First-principles data

We ran r2SCAN+rVV10 on cation-deficient wurtzite Zn0.67Mg0.33O with 2.08% of cation sites vacant to compensate Y on 4.17% of cation sites (stress-free, Zn29Mg16Y2O48 SQS supercell, one configuration) and found that its volume per cation is 23.73 Å3, its axial ratio is 1.547 and its mean internal coordinate u is 0.3967.
When aqueous-phase Si–O bond scission in the SiO2 cluster model Si(OSiH3)(OH)2-OSiH3 by HO2⁻ without O–O cleavage in the anion (3 additional explicit water molecules, 1 M etchant, associative mechanism) is calculated with PBE0-D3(BJ)/SMD//B3LYP-D4 (remark: this method missed its lab check), the reactant-complex free energy at 25 °C, referenced to the free reactants is -21.0 kJ/mol, the Gibbs free energy change at 25 °C from the separated reactants to transition state 1 (Si-O bond-forming step) is 31.0 kJ/mol, the Gibbs energy of the addition intermediate at 25 °C measured from the isolated reactants is 8.7 kJ/mol, the ΔG‡(TS2) with respect to the separated reactants for Si–O bond scission at 25 °C is 54.0 kJ/mol and the Gibbs free energy change from the separated reactants to the product complex at 25 °C is 3.5 kJ/mol.
We ran r2SCAN on Al on In's site in bixbyite In2O3 (Ia-3) (on the In site with 6 O neighbours at a mean 2.19 Å, net spin 1 μB at charge +1 and 0 μB at charge 0, in a metastable form at charge 0) (remark: this method missed its lab check) and found that its (1+/0) CTL above the VBM is 0.02 eV and its (1+/0) CTL below the CBM is 1.65 eV.
When the reaction N-H* + RuCp2 → N-Ru(C5H5)* + CpH (RuCp2 = bis(cyclopentadienyl)ruthenium) at a full inhibitor layer of acetylacetone (enol) (bound by Hacac + NH2* → C5H7O2* + NH3; 3.4 per nm²) on a-Si3N4 with 4.3 NH2/nm² and 4.3 NH/nm² (surface cell area 1.16 nm², p = 10 Pa) is calculated with transition-state theory on rev-vdW-DF2//r2SCAN+rVV10 (remark: not checked against measurements; from a constrained structure, not a true saddle; its edge-sharing tetrahedra may be unusually reactive; one patch of a glass that a learned potential made; the slab has a lower form; with estimated vibrations), the Arrhenius activation energy for reaction from the adsorbed state (250 °C) is 6.17 eV, the log10 of the rate constant from the adsorbed state in s⁻¹ at 250 °C is -47.7 and the decadic logarithm of the reaction probability per incident molecule at 250 °C is -59.8.